Compound, Symmetry, System, Theory, Remark, Result
cubic Al4ZnMgO8, "F-43m, #216", -, AM05, doubtful, directionally averaged hole effective mass (harmonic mean) 1.051 m_e
ScInAl2N4, R3m, -, GGA-PBEsol, -, directionally averaged hole effective mass (harmonic mean) 0.693 m_e; VRH shear modulus G 139.3 GPa; aggregate Young's modulus Y (VRH) 345.9 GPa; c11 430.5 GPa; c12 138.8 GPa
rhombohedral GeSiC2, "R3m, #160", "(0001) biaxial strain, ε∥ = +2.4%, ε⊥ = 0", GFN1-xTB (tight binding), -, directionally averaged hole effective mass (harmonic mean) 0.439 m_e; E(ε) − E(0) 17.99 meV/atom; avg. in-plane stress (+ = tension) 9.330 GPa
brucite-type H2CdO2, -, "(0001) biaxial strain, ε∥ = -2.4%, ε⊥ = 0", PBE+D3(BJ), -, directionally averaged hole effective mass (harmonic mean) 1.115 m_e; E(ε) − E(0) 6.362 meV/atom; avg. in-plane stress (+ = tension) -4.236 GPa